| compound | symmetry | case | method | remark | result |
|---|---|---|---|---|---|
| Ba4I4Po | C2/m | S_{I} defect (5-fold site), site fraction 1/12 | mBEEF | - | density of states within about 0.4 eV of the Fermi level 0.433 states/eV per atom |
| BiInS | - | Te_{S} defect in a sheet, site fraction 1/12 | PBEsol+D3(BJ) | doubtful: it includes the strain energy of another functional's geometry | substitution energy 0.84 eV |
| CoNiSi2Ti2 | Pmc2_1 | - | HSE06 | doubtful: the average over energy may be far from the value at the Fermi level itself, and can even change the other way | density of states within about 0.4 eV of the Fermi level 0.474 states/eV per atom |
| GaSF | P3m1 | sheet, 1 layer | HISS | - | calculated smallest direct gap 5.352 eV |
| ordered SrTe0.1S0.1Se0.8 | Cmmm | - | HSE06 | - | formation energy -2.22 eV per atom |
| NSi3Zr5 | P6_3/mcm | - | optB88-vdW | - | density of states within about 0.4 eV of the Fermi level 0.449 states/eV per atom |
| Al7Ca3Cu2 | C2/m | - | HSE06 | - | density of states within about 0.4 eV of the Fermi level 0.310 states/eV per atom |
| Nb2VCN2 | Pm | B substituting for C (site 1 of 2), 1 in 4 | r2SCAN | - | lattice constant a 5.879 Å; lattice constant b 2.800 Å; lattice constant c 7.736 Å; mean distance from the doped site to its 6 nearest neighbours 2.215 Å; change in volume per atom 0.968 % |